{"formula": "Sc2Pd8Te", "sg": "P4/mmm", "xc": "r2SCAN+SOC", "DOS near EF (about ±0.4 eV) [states/eV per atom]": 0.294}
{"formula": "HfCo2NiSi5", "sg": "P3m1", "case": "Sn substituting for Si (site 5 of 5), 1 in 20", "xc": "r²SCAN", "DOS near EF (about ±0.4 eV) [states/eV per atom]": 0.353}
{"formula": "MoW2NbS8", "sg": "Pmm2, orthorhombic", "case": "Bi_{W} (site 2 of 2), 1 out of 4", "xc": "GFN1-xTB (tight binding)", "remark": "doubtful: it relaxed to a cell whose proportions differ from the given one's by over 8%", "DOS near EF (about ±0.4 eV) [states/eV per atom]": 0.530}
{"formula": "Rh2Al2Ge", "sg": "P-3m1", "xc": "r2SCAN+D3(BJ)-ATM", "DOS near EF (about ±0.4 eV) [states/eV per atom]": 0.388}
{"formula": "Hf6C3O2", "sg": "C2/m", "xc": "r²SCAN", "DOS near EF (about ±0.4 eV) [states/eV per atom]": 0.270, "isotropic shear modulus μ (Hill approximation) [GPa]": 126.5, "aggregate Young's modulus Y (VRH) [GPa]": 315.7, "Poisson's ratio from the Hill-averaged bulk and shear moduli": 0.248, "polycrystalline longitudinal elastic wave velocity vl [km s⁻¹]": 5.379, "aggregate shear-wave velocity VS [km s⁻¹]": 3.113}
{"formula": "Nb4SrLi3O12", "sg": "Im-3, cubic", "case": "N_{O}, 1 out of 24", "xc": "GGA-PBEsol", "DOS near EF (about ±0.4 eV) [states/eV per atom]": 0.108}
{"formula": "Ga6PtHf", "sg": "R-3m, rhombohedral", "case": "Ta_{Hf}, 25% Ta-doped", "xc": "GGA-PBEsol", "DOS near EF (about ±0.4 eV) [states/eV per atom]": 0.290}
{"formula": "ZnPd8Mg2", "sg": "P4/mmm, tetragonal", "case": "Cd_{Pd} (site 1 of 3), 1 out of 32", "xc": "HSE06", "DOS near EF (about ±0.4 eV) [states/eV per atom]": 0.423}
{"formula": "osmium monosilicide", "sg": "Pm-3m, cubic", "case": "V_{Os}×, 32-site supercell", "xc": "vdW-DF-cx", "DOS near EF (about ±0.4 eV) [states/eV per atom]": 0.260}
{"formula": "ZnPd14As", "sg": "Amm2, orthorhombic", "case": "V_{Pd}× (site 5 of 7), 32-site supercell", "xc": "r2SCAN+rVV10", "DOS near EF (about ±0.4 eV) [states/eV per atom]": 1.014}
{"formula": "Ni2Ru2Mo", "sg": "I4mm, tetragonal", "xc": "GGA-PBEsol", "DOS near EF (about ±0.4 eV) [states/eV per atom]": 1.229}
{"formula": "SnW2TaS8", "case": "V_{S}× (next to 1 Ta and 2 W) in a sheet, 36-site supercell", "xc": "optPBE-vdW", "DOS near EF (about ±0.4 eV) [states/eV per atom]": 0.362}
{"formula": "ordered Sn0.125Si0.875", "sg": "P21/m, monoclinic", "case": "Al_{Sn}, 1 out of 8", "xc": "r²SCAN", "DOS near EF (about ±0.4 eV) [states/eV per atom]": 0.117}
{"formula": "ordered Be2Hf0.75Zr0.25", "sg": "Fmmm, orthorhombic", "xc": "HSE06", "DOS near EF (about ±0.4 eV) [states/eV per atom]": 0.441, "energy of mixing ΔE_mix (reference states: Be2Hf and Be2Zr, both in space group P6/mmm) [meV atom⁻¹]": 0.330}
{"formula": "Pt2Sn3", "sg": "P63/mmc", "xc": "v2-sregTM", "DOS near EF (about ±0.4 eV) [states/eV per atom]": 0.324}
{"formula": "HfBaAs2", "sg": "C2/m, monoclinic", "xc": "HSE06", "DOS near EF (about ±0.4 eV) [states/eV per atom]": 0.104}
{"formula": "MgPd3", "sg": "Fmmm, orthorhombic", "xc": "HSE06", "DOS near EF (about ±0.4 eV) [states/eV per atom]": 0.394}
{"formula": "Ti9Ge2Te16", "sg": "C2/m, monoclinic", "case": "dopant pair: middle", "xc": "r2SCAN+rVV10", "DOS near EF (about ±0.4 eV) [states/eV per atom]": 0.472, "defect pairing energy (negative when pairing is favourable) [eV]": 0.090}
{"formula": "TaV2W3", "sg": "P4/mmm", "case": "Re substituting for W (next to 8 V and 6 W), 1 in 12", "xc": "r2SCAN-L", "DOS near EF (about ±0.4 eV) [states/eV per atom]": 0.780}
{"formula": "Ni8LaP2", "sg": "C2/m, monoclinic", "case": "V_{Ni}× (next to 9 Ni and 2 P), 33-site supercell", "xc": "GGA-PBEsol", "DOS near EF (about ±0.4 eV) [states/eV per atom]": 0.799}
{"formula": "Cu5Pt", "sg": "Cm, monoclinic", "xc": "HSE03", "DOS near EF (about ±0.4 eV) [states/eV per atom]": 0.280}
{"formula": "nickel monosilicide", "sg": "Pmmn, orthorhombic", "case": "Ga_{Ni}, 1 out of 16", "xc": "r2SCAN+rVV10", "DOS near EF (about ±0.4 eV) [states/eV per atom]": 0.336}
{"formula": "In4RhIr3", "sg": "I4/mmm, tetragonal", "case": "V_{Ir}× (14-fold site), 32-site supercell", "xc": "r²SCAN", "DOS near EF (about ±0.4 eV) [states/eV per atom]": 0.449}
{"formula": "SnNiTi10Sb4", "sg": "C2, monoclinic", "xc": "HSE06", "DOS near EF (about ±0.4 eV) [states/eV per atom]": 0.597}